Ru_Si substitutional defect at the (110) twin boundary in MnP-type NiSi, substituting on the most compressed Si site, one solute atom per 0.68 nm²; r²SCAN (remark: not checked against measurements); solute binding energy relative to a substitutional site in bulk NiSi, negative if bound -1.20 eV